First-principles data

DFT (r2SCAN) predicts that an unsaturated bond on a Si atom bonded to three N atoms, close to the interface of Si3N4 on the polar faces of Al0.25Ga0.75N (5.1 Å into the amorphous Si3N4 from interface 2, the N face, (000-1), of Al0.25Ga0.75N against Si3N4, total charge 0, reaction: Si• + HF → Si-F + H) (remark: one path at one site in one model; the start was held apart, and is no minimum; a higher saddle may be missing; more than one step, with one saddle converged; the path dips below its start; only H's modes are counted; not checked against measurements) has a zero-point energy of the transition state minus that of the reactant state, with hydrogen of -0.187 eV, a zero-point energy contribution to the forward reaction barrier for deuterium of -0.132 eV, a zero-point vibrational energy correction to the reverse activation barrier, ordinary hydrogen (¹H) of 0.005 eV, a zero-point vibrational energy correction to the reverse activation barrier, deuterium isotope of 0.004 eV, a ΔZPE of reaction for H of -0.193 eV and a zero-point energy contribution to ΔE of reaction, with deuterium of -0.136 eV.
BEEF-vdW on rescaled rev-vdW-DF2 geometries gives Rh in place of one Ni atom 0.3 Å below the Ni/Si-terminated NiSi(111) surface (axes b < a < c) (remark: the same calculation in rev-vdW-DF2 missed its lab check on pure metals) a substitution energy ΔE_sub (Rh source: solid Rh, Ni sink: bulk ferromagnetic Ni) of -0.66 eV and a segregation energy relative to the equivalent site 4.0 Å below the surface (negative if this site is favored) of -0.19 eV.
LAK on r2SCAN geometries gives a Zn atom (bonded to 5 O at 1.92 to 2.22 Å) in a-In–Ga–Zn–O with cation ratio In:Ga:Zn = 1:3:6 (pristine, quenched model 2) (remark: such values missed their lab check; a learned potential made the glass) a C_Q (e²qQ/h) of ⁶⁷Zn of -15.1 MHz.
PBEsol on HSE06 geometries gives Ag(Si) in quartz (silica) [#154] (charge -2, spin 1/2, about C2 symmetry, nucleus: Si with 4 O at 1.56 to 1.65 Å, 3.16 Å from the atom with the most spin, mean of 2 alike) a net spin within the atom's Voronoi cell of 0.005 electrons.
DFT (PBEsol) predicts that yttrium-doped HfO2 in the polar Pca2_1 phase, Y on 6.25% of cation sites with compensating V_O on 1.56% of O sites ((111) film, 0% biaxial strain, one Hf30Y2O63 SQS) (remark: not checked against measurements) has a mean static k value at fixed strain of 22.4, an out-of-plane static relative permittivity of the film, strain-clamped of 22.1, a direction-averaged optical permittivity of 5.06, a static dielectric constant along the long a axis at fixed strain of 19.8, a κ along b (static, fixed strain) of 24.2 and a clamped static relative permittivity along the polar axis c of 23.1.
RPBE ΔSCF on r2SCAN+rVV10 geometries predicts that a C atom (bonded to 3 H and Ga; one of 2 alike) of gaseous isopropoxodimethylgallium (GaMe2(OiPr)) (free molecule) (remark: its lab check passed, but lacked some of these elements) has a C 1s binding energy (referenced to the vacuum level, calibrated to one measured line) of 289.79 eV and a XPS chemical shift of C 1s vs. C bonded to 4 H in CH4(g) of -1.05 eV.
ωB97X-D3(BJ) gives gaseous IrMe⁺ (quartet, cation of: methyliridium) a vibrational zero-point energy of 0.942 eV, a lowest harmonic vibrational wavenumber of 572 cm⁻¹ and a maximum harmonic vibrational wavenumber of 3132 cm⁻¹.
B2GP-PLYP-D3(BJ)//ωB97X-D3(BJ) gives gaseous TiFCl⁻ (doublet, anion of: chlorofluorotitanium) (remark: a ground state's spin is unsure; spin-contaminated) a ΔE_elec (quartet − doublet) of 0.21 eV.
optB88-vdW//r2SCAN+rVV10 gives tricarbonyl(trimethylenemethane)ruthenium adsorbed on a full inhibitor layer of bis(dimethylamino)dimethylsilane (bound by SiMe2(NMe2)2 + H* → SiC4H12N* + C2H7N; 2.3 per nm²), less one molecule per cell, on monoclinic ZrO2(-111), hydroxylated (4.5 bridging OH per nm²) (1.33 nm² surface unit cell) (remark: not checked against measurements) an E_ads of the molecule (negative = bound) of -1.12 eV.
PBE0-D4//rev-vdW-DF2 predicts that solid W(C3H5N)(MeCN)Cl4 (C3H5N has SMILES C=CC[N-2]) (molecular crystal, space group P21, 2 formula units per primitive cell, an ordered model of a disordered crystal) (remark: the same calculation in rev-vdW-DF2 missed its lab check on differences between like compounds; melting and decomposition are ignored; this method overstates metal-organics' vapor pressures, on average over tenfold; a free molecule has an imaginary mode) has a log₁₀[p_vap(25 °C)/Pa] of -5.4, a log₁₀[p_vap(125 °C)/Pa] of 0.4, a log₁₀[p_vap(175 °C)/Pa] of 2.3, a log₁₀[p_vap(225 °C)/Pa] of 3.9 and a subl. temp. (VP = 1 mmHg) of 442 K.
B2GP-PLYP-D3(BJ)//ωB97X-D3(BJ) predicts that e + WF2Cl3 → F + WFCl3+ + 2e (dissociative ionization, gas phase) (remark: not checked against measurements) has a reaction threshold energy from thermochemistry at 0 K of 12.69 eV.
ωB97X-D3(BJ) gives the gas-phase reaction SiCl3(CH2CH2CH3) + Si(O)(OSiH3)2 → SiCl(OSiH3)2(OSiCl2(CH2CH2CH3)) (second reactant: a molecular model of a silanone, which is an Si=O; surface modeled: silica) a length of the reacting Si–Cl bond in the first reactant of 2.04 Å, a first-reactant Mayer bond order for the Si–Cl bond that undergoes reaction of 1.20 and an atomic charge of Si in the first reactant from Hirshfeld population analysis of 0.36 e.
PBEsol on r2SCAN+rVV10 geometries predicts that Ruddlesden-Popper-type Ba4Hf3O10 (I4/mmm symmetry, relaxed to zero stress, a ≤ b along the ideal RP parent axes) (remark: not checked against measurements) has a ⟨Z*_aa⟩ of Ba of 2.67 e, an avg. Ba Born effective charge (BEC, bb component) of 2.67 e, a site-averaged BEC of Ba along c of 2.87 e, a ⟨Z*_aa⟩ of Hf of 5.79 e, an avg. Hf Born effective charge (BEC, bb component) of 5.79 e and a site-averaged BEC of Hf along c of 5.52 e.
transition-state theory on optB88-vdW//r2SCAN+rVV10 gives tetrakis(dimethylamido)hafnium adsorbed on a full inhibitor layer of bis(dimethylamino)dimethylsilane (bound by SiMe2(NMe2)2 + H* → SiC4H12N* + C2H7N; 2.0 per nm²), less one molecule per cell, on amorphous TiO2 with 4.1 OH/nm² (1.46 nm² surface unit cell) (remark: not checked against measurements; one patch of a glass that a learned potential made; with estimated vibrations) an Arrhenius desorption activation energy of the intact molecule at 250 °C of 2.02 eV, a log10 of the rate coefficient for molecular desorption in s⁻¹ at 150 °C of -1.1, a log10 of the rate coefficient for molecular desorption in s⁻¹ at 250 °C of 3.5 and a log10 of the rate coefficient for molecular desorption in s⁻¹ at 350 °C of 6.6.
r2SCAN-D4//ωB97X-D3(BJ) gives the gas-phase ion-pair formation e⁻ + SnMe3(OSiH3) → SnMe2(OSiH3)⁺ + CH3⁻ + e⁻ (remark: not checked against measurements) a reaction threshold energy from thermochemistry at 0 K of 9.58 eV.
transition-state theory on r2SCAN+rVV10 predicts that the reaction Mo(CO)6 → Mo(CO)5* + CO at a full inhibitor layer of 1,3-dimethylimidazol-2-ylidene (bound by IMe → IMe*; 0.9 per nm²) on amorphous Al2O3 with 7.2 OH/nm² (1.11 nm² supercell, gas pressure 10 Pa) (remark: not checked against measurements; one patch of a glass that a learned potential made; the slab has a lower form; with estimated vibrations) has a log10 of the net rate per site in s⁻¹ at 150 °C, ignoring competing reactions of -3.6, a log10 of the net rate per site in s⁻¹ at 250 °C, ignoring competing reactions of -2.9 and a log10 of the net rate per site in s⁻¹ at 350 °C, ignoring competing reactions of -2.4.